First-principles data

According to PW6B95-D3(BJ)//ωB97X-D3(BJ), the product complex of the gas-phase protolysis Ru(Me-amd)2(CO)2 + HCOOH → Ru(Me-amd)(HCOO)(CO)2 + HMe-amd (singlet; HMe-amd: N,N'-dimethylacetamidine, Me-amd: N,N'-dimethylacetamidinate) (remark: not checked against measurements) has a relative enthalpy ΔH at 298 K (isolated reactants taken as zero) of -100.4 kJ/mol.
According to rev-vdW-DF2, the band of the symmetric La-O stretch of OH bonded to La (one mode per cell) at the reacting site before the step La-O-H* + Hf(NMe2)4 → La-O-Hf(NMe2)3* + HNMe2 (earlier: LaCp3 binds at O-H and loses Cp as CpH, then H2O replaces the grafted group's Cp with OH, releasing CpH (twice)) on α-cristobalite SiO2(101) surface with 4.9 single silanol groups per nm² (1.6 nm² cell) (remark: such values missed their lab check in r2SCAN+rVV10; other bonds also changed, which the equation doesn't show; less sure, as it couples to atoms that were held) has a ν̃_harm of 494 cm⁻¹.